TiNbVO6 [Cm]
functional: r²SCAN, with HSE06's ε∞
highest zone-centre phonon wavenumber with the longitudinal-optical (LO) correction: 872 1/cm
largest principal refractive index: 2.45

yttrium orthoferrite (YFeO3) [R3c]
functional: r²SCAN+U, with HSE06's ε∞
highest zone-centre phonon wavenumber with the longitudinal-optical (LO) correction: 671 1/cm

SrPa2B2O8 [R-3m]
functional: r²SCAN+rVV10, with PBEsol+U's ε∞
highest zone-centre phonon wavenumber with the longitudinal-optical (LO) correction: 1013 1/cm

Na2CuTiO4 [C2/m]
functional: r²SCAN+U, with HSE06's ε∞
highest zone-centre phonon wavenumber with the longitudinal-optical (LO) correction: 688 1/cm

ThVO3 [Pnma]
functional: r²SCAN+U, with HSE06's ε∞
highest zone-centre phonon wavenumber with the longitudinal-optical (LO) correction: 629 1/cm
largest principal refractive index: 2.27

Na4SrFe3(PO4)4 [Pm]
functional: r²SCAN+U, with HSE06's ε∞
highest zone-centre phonon wavenumber with the longitudinal-optical (LO) correction: 1223 1/cm
reciprocal effective permittivity for polarons (1/ε∞ − 1/ε0): 0.292

samarium orthoferrite (SmFeO3) [R3c]
functional: r²SCAN+U, with HSE06's ε∞
highest zone-centre phonon wavenumber with the longitudinal-optical (LO) correction: 689 1/cm

CdVO3 [Pnma]
functional: r²SCAN+U, with HSE06's ε∞
highest zone-centre phonon wavenumber with the longitudinal-optical (LO) correction: 964 1/cm
largest principal refractive index: 2.02

MnV5O12 [C2]
functional: r²SCAN+U, with HSE06's ε∞
highest zone-centre phonon wavenumber with the longitudinal-optical (LO) correction: 878 1/cm
largest principal refractive index: 2.87

TiTaVO6 [P42nm]
functional: r²SCAN, with HSE06's ε∞
highest zone-centre phonon wavenumber with the longitudinal-optical (LO) correction: 843 1/cm
largest principal refractive index: 2.42

Na6Cu3Ti2GeO12 [Pc]
functional: r²SCAN+U, with HSE06's ε∞
highest zone-centre phonon wavenumber with the longitudinal-optical (LO) correction: 822 1/cm
static birefringence Δn(0): 0.4

Fe9O10 [P-1]
functional: r²SCAN+U, with HSE06's ε∞
highest zone-centre phonon wavenumber with the longitudinal-optical (LO) correction: 596 1/cm
largest principal refractive index: 2.53